1. c-BN, Co_B, -1 charge state, S = 3/2, nearly tetrahedral (Td) symmetry: HSE06 total spin population on the B atoms 0.10 electrons, total spin population on the Co atoms 2.42 electrons, total spin population on the N atoms 0.48 electrons